Calculated properties

SevenNet-0 (machine-learned potential) gives tetragonal YPt₂Ga₂ [P4/nmm] a single-crystal elastic constant C44 of 10.91 GPa, a frequency of the highest optical mode at Γ in the computed cell of 237.0 cm-1 and a VRH Poisson's ratio of 0.458.

PET-MAD-S 1.6 (machine-learned potential) predicts that hexagonal AgAu₆In [P6̄m2] has a single-crystal elastic constant C44 of 20.16 GPa, a frequency of the highest optical mode at Γ in the computed cell of 132.8 cm-1, a VRH Poisson's ratio of 0.402, a longitudinal wave velocity of the polycrystalline aggregate of 2.905 km/s, an isotropic aggregate V_S of 1.176 km/s and a θ_D from the mean sound velocity of 150.7 K.